We ran r2SCAN+SOC on NbMoCu2Al4 (C2, No. 5) (remark: doubtful: it includes the strain energy of another functional's geometry) and found that its E_f is -0.19 eV/atom. When MnCoLi2 (P4/mmm, No. 123) is calculated with r2SCAN meta-GGA (remark: doubtful), the E_f is 0.22 eV/atom.